Simulation summary

MACE-MPA-0 (machine-learned potential) gives FeNi3B2 (C2) a bulk modulus of 237 GPa.

PET-OMat-S (machine-learned potential) predicts that CeY2Cd9 (Immm) has a bulk modulus of 52 GPa.